With LDA, we obtain for ordered Sc₀.₇₅Al₀.₁₂₅In₀.₁₂₅N (Pm) (remark: doubtful: it includes the strain energy of another functional's geometry) a ΔE_mix vs. P21/m Sc₃InN₄ and P21/m Sc₃AlN₄ of 15.60 meV atom⁻¹.